Computed values

non-crystalline InGaZnO₄ formed by cooling at 270 kelvin per picosecond, O atom (bonded to 3 Ga at 1.82 to 1.99 Å), quenched sample no. 6, free of defects
functional: r2SCAN
remark: such values missed their lab check; a learned potential made the glass
¹⁷O quadrupole coupling C_Q (eQV_zz/h): 5.75 MHz
ηQ: 0.62